Calculated properties

wurtzite zinc oxide, Zn-site Al paired with Zn-site Ag, charge +1, spin 1/2, about C1 symmetry, nucleus: Zn with 4 O at 1.96 to 1.98 Å, 3.15 Å from the atom with the most spin; DD-PBE0 on HSE06 geometries; Voronoi spin population of the atom 0.009 electrons
α-quartz silica, O-site S paired with Si-site Hf, charge -1, spin 1/2, about C1 symmetry, nucleus: Si with 4 O at 1.60 to 1.62 Å, 4.89 Å from the atom with the most spin; DD-PBE0 on HSE06 geometries (remark: this charge is never the stable one); Voronoi spin population of the atom 0.008 electrons
2H-aluminum nitride, Al-site Hg, charge +1, spin 1, about Cs symmetry, nucleus: Hg with 4 N at 2.11 to 2.26 Å, part of the defect, 2.26 Å from the atom with the most spin; DD-PBE0 on HSE06 geometries; Voronoi spin population of the atom 0.175 electrons
HZO (Pc, no. 7), O self-interstitial paired with Hf-site W, polar orthorhombic phase, Hf and Zr in alternate (001) planes, charge -2, spin 1, about C1 symmetry, nucleus: Hf with 8 O at 2.07 to 2.35 Å, 3.5 Å from the atom with the most spin; HSE06; Voronoi spin population of the atom 0.009 electrons; s-projected spin magnetization within the atom's PAW sphere 0.001 electrons; site-projected net spin of p character (PAW sphere) 0.001 electrons; d contribution to the site's PAW-sphere spin magnetisation 0.007 electrons
4H-silicon carbide, Si-site Ta, 4H polytype, charge 0, spin 1/2, on the quasi-cubic site of Si, about C1 symmetry, nucleus: Si with 4 C at 1.87 to 1.90 Å, 3.21 Å from the atom with the most spin; PBEsol on HSE06 geometries (remark: not fully relaxed); Voronoi spin population of the atom 0.021 electrons
monoclinic HfO2 (P21/c), La on Hf's site next to Nb on Hf's site, charge +1, spin 1/2, about C1 symmetry, nucleus: Nb with 7 O at 1.87 to 2.27 Å, part of the defect, 4.62 Å from the atom with the most spin; DD-PBE0 on HSE06 geometries; Voronoi spin population of the atom 0.000 electrons
diamond-cubic germanium (Fd-3m, no. 227), substitutional Mo, at the measured lattice, charge 0, spin 1, about Td symmetry, nucleus: Mo with 4 Ge at 2.48 to 2.49 Å, part of the defect and with the most spin; HSE06; Voronoi spin population of the atom 1.993 electrons; s-projected spin magnetization within the atom's PAW sphere 0.012 electrons; site-projected net spin of p character (PAW sphere) -0.010 electrons; d contribution to the site's PAW-sphere spin magnetisation 1.501 electrons
cubic yttrium oxide, Y-site Cu, charge +1, spin 1/2, on the Y site with 6 O at a mean 2.28 Å, about C1 symmetry, nucleus: Y with 6 O at 2.21 to 2.37 Å, 2.37 Å from the atom with the most spin; PBEsol on HSE06 geometries; Voronoi spin population of the atom -0.004 electrons
rutile titanium dioxide, Ti-site Ag, charge 0, spin 1/2, about D2h symmetry, nucleus: Ti with 6 O at 1.90 to 2.01 Å, 3.6 Å from the atom with the most spin, mean of 4 alike; DD-PBE0 on HSE06 geometries (remark: this charge is never the stable one); Voronoi spin population of the atom 0.014 electrons
monoclinic zirconia, Zr-site Pt, charge -3, spin 1/2, about C1 symmetry, nucleus: Pt with 4 O at 2.02 to 2.33 Å and 1 Zr at 2.79 Å, part of the defect and with the most spin; DD-PBE0 on HSE06 geometries (remark: this charge is never the stable one); Voronoi spin population of the atom 0.632 electrons
zinc-blende gallium phosphide (F-43m, no. 216), P vacancy paired with P-site Te, charge +1, spin 1/2, about C1 symmetry, nucleus: P with 4 Ga at 2.35 to 2.36 Å, 5.91 Å from the atom with the most spin; PBEsol on HSE06 geometries (remark: this charge is never the stable one); Voronoi spin population of the atom 0.032 electrons
α-Al2O3 (R-3c), Zr on Al's site next to Zr on Al's site, charge +1, spin 1/2, about D3 symmetry, nucleus: Zr with 6 O at 2.02 to 2.16 Å, part of the defect and with the most spin, mean of 2 alike; PBEsol on HSE06 geometries; Voronoi spin population of the atom 0.337 electrons
zircon-type hafnium silicate, Hf-site Co, charge -1, spin 2, about C2v symmetry, nucleus: Si with 4 O at 1.63 to 1.64 Å, 3.61 Å from the atom with the most spin, mean of 2 alike; PBEsol on HSE06 geometries; Voronoi spin population of the atom 0.009 electrons
hexagonal lanthanum oxide, La vacancy paired with La-site Hf, charge +1, spin 1/2, about C1 symmetry, nucleus: Hf with 6 O at 2.09 to 2.17 Å, part of the defect, 3.99 Å from the atom with the most spin; HSE06 (remark: a lower, rearranged state exists); Voronoi spin population of the atom 0.000 electrons
c-indium oxide, O-site Se, charge +1, spin 1/2, about C1 symmetry, nucleus: Se with 1 O at 2.36 Å and 4 In at 2.42 to 2.90 Å, part of the defect and with the most spin; PBEsol on HSE06 geometries (remark: this charge is never the stable one); Voronoi spin population of the atom 0.372 electrons
ZB gallium arsenide, W in an interstitial position, charge +3, spin 3/2, about Td symmetry, nucleus: W with 4 Ga at 2.69 to 2.70 Å and 6 As at 2.80 to 2.81 Å, part of the defect and with the most spin; HSE06; Voronoi spin population of the atom 2.142 electrons; s-projected spin magnetization within the atom's PAW sphere 0.133 electrons; site-projected net spin of p character (PAW sphere) 0.005 electrons; d contribution to the site's PAW-sphere spin magnetisation 1.724 electrons